Crystal; Symmetry; Case; Method; Remark; Result; expt.
TiRuGe; P4/nmm, No. 129; -; revPBE; -; N(E) within ~0.2 eV of EF 0.442 states/eV per atom; -
ordered Hg0.5Zn0.5S; Cm, No. 8; -; PBEsol; -; formation energy -0.55 eV/atom; -
ordered ZnS0.2Se0.4Te0.4(11-20) surface; R3m, No. 160; film thickness 4.1 Å; PBEsol; -; surface energy γ 0.27 J/m²; -
ε-FeSi; P213, No. 198; neutral point defect V_{Fe}, 32-atom supercell, Si-rich conditions; MACE-MPA-0 (machine-learned potential); -; E_f 0.32 eV; -
Re2MoO9; Cmmm, No. 65; point defect N_{O} (site 4 of 4), site fraction 1/18; PBE; -; N(E) within ~0.4 eV of EF 0.236 states/eV per atom; -
zinc-blende AlP; F-43m; (110) surface, 13.6 Å film; PET-OMat-S (machine-learned potential); -; surface energy γ 0.89 J/m²; -
ordered InAl0.5Ga2.5NAs3; Cm, No. 8; -; PBE+D3(BJ); doubtful: it includes the strain energy of another functional's geometry; energy of mixing ΔE_mix (reference states: InGa3NAs3 and InAl3NAs3, both in space group Pmm2) -7.505 meV/atom; -
YSc2N3; C2/m; neutral Sc vacancy (site 1 of 2), 24-atom cell; r2SCAN; -; "mean outward NN displacement Δr around the defect 0.146 angstrom; displacement d_max of the most displaced host atom 0.164 angstrom"; -
B2NP(11-20) surface; P3m1, No. 156; film thickness 5.8 Å; PBE; -; surface energy γ -0.51 J/m²; -
WS2; P63/mmc, No. 194; neutral point defect H_{i}, 24-atom supercell, S-rich conditions; PBE+D3(BJ); -; E_f 1.67 eV; -
wurtzite CdSe; -; -; r2SCAN; -; calculated smallest valence-to-conduction band gap at the same k-point 1.105 eV; band gap = 1.7 eV (hexagonal)
ordered Mg0.75Zn0.25Se0.75Te0.25; P1, No. 1; -; LDA; -; CBM effective mass 0.17 m0; -
NiCuSe2S2(110) surface; P2/m, No. 10; film thickness 11.6 Å; PBEsol; -; "nearest-neighbor distance averaged over all atoms 2.269 angstrom; separation of the film's two opposite outermost atomic planes 10.07 angstrom; minimum interatomic distance 2.114 angstrom"; -
Pt3Zn3Ge2; Pm, No. 6; point defect Mg_{Zn} (next to 5 Pt and 1 Zn), site fraction 1/12; PBEsol; -; ΔE_sub -0.55 eV; -
In4Sn3Pb; I-42m, No. 121; point defect As_{Pb}, site fraction 1/4; PET-OMAD-S (machine-learned potential); -; ΔE_sub -0.22 eV; -
La2Ni2I(11-20) surface; P-6m2, No. 187; film thickness 6.1 Å; LDA; -; N(E) within ~0.2 eV of EF 1.019 states/eV per atom; -